Computed values

When the (001) surface of Cu3Zn2 [Immm] (13.3 Å film) is calculated with PET-OMat-S (machine-learned potential), the surface energy is 1.6 J/m².

We ran PBEsol+D3(BJ) on the (10-10) facet of layered hexagonal AlN [P63/mmc] (8.6 Å film) (remark: doubtful: it includes the strain energy of another functional's geometry) and found that its surface energy is 2.5 J/m².

When the (11-20) facet of ZnInAlO4 [R3m] (6.6 Å film) is calculated with r2SCAN+D3(BJ), the surface energy is 1.5 J/m².

We ran GGA-PBE on the (11-20) facet of YSeH [P-6m2] (3.8 Å film) (remark: doubtful: it includes the strain energy of another functional's geometry) and found that its surface energy is 0.8 J/m².

We ran GGA-PBEsol on the (010) facet of TiPdSi2 [P21/m] (5.3 Å film) and found that its surface energy is 1.6 J/m².

When the (110) facet of TiNbRu2 [Fm-3m] (4.4 Å film) is calculated with PET-OMat-S (machine-learned potential), the surface energy is 2.0 J/m².

When the (110) facet of ordered Zr0.5Hf0.5N [P4/mmm] (6.8 Å film) is calculated with PET-OMat-S (machine-learned potential), the surface energy is 1.1 J/m².

When the (110) facet of rutile RhO2 (12.7 Å film) is calculated with LDA (remark: doubtful: it includes the strain energy of another functional's geometry), the surface energy is 1.7 J/m².